formula  system  functional  remark  Eckart tunneling factor at the highest transition state (100 °C, singlet path)  Eckart tunneling factor at the highest transition state (200 °C, singlet path)  Eckart tunneling factor at the highest transition state (300 °C, singlet path)  Eckart tunneling factor at the highest transition state (400 °C, singlet path)
the gas-phase reaction Ru(C6H6) + C6H5OH → RuH(OC6H5)(C6H6)  second reactant: a molecular model of a phenolic hydroxyl; surface modeled: an oxidised carbon mask, or a resist  ωB97M-V//ωB97X-D3(BJ) (ωB97X-V for some structures)  another of the model's groups binds in the highest saddle, which may lie too low  1  1  1  1